compound & symmetry & case & functional & remark & result \\
\hline
CdAu5Ag2 & Immm & - & MS-PBEl & - & density of states N(E) averaged over approximately EF ± 0.4 eV 0.295 states/eV per atom \\
HfTi3S3Se5 & Pm & - & PBEsol+DMFT & - & maximum long-time d-shell magnetic moment in the paramagnetic phase 0.055 Bohr magnetons; max. d-shell μ_inst 1.461 Bohr magnetons; quasiparticle mass renormalisation 1.090 \\
CsAcSe2 & P63/mmc & +1.6% biaxial strain parallel to (11-20) & PBEsol & without LO-TO splitting & highest phonon wavenumber at q = 0 (without LO–TO splitting) 163 cm-1 \\
Rb2Au6Se3S & Cm & - & RS-DDH & - & calculated Eg 2.04 eV \\
Ti5Ni3 & P4/mmm & at the lattice parameters of Ti5Ir3 & HISS & - & density of states N(E) averaged over approximately EF ± 0.2 eV 0.560 states/eV per atom \\
TiSi2C3 & P3m1 & - & evGW0@r2SCAN & - & calculated Eg 1.82 eV \\
KMg4P3 & P4/mmm & - & PET-MAD-S 1.6+D3(BJ) (machine-learned potential) & - & formation energy per atom -0.80 eV/atom \\
RbAuICl & R3m & - & r2SCAN & - & ε(0) 3.7 \\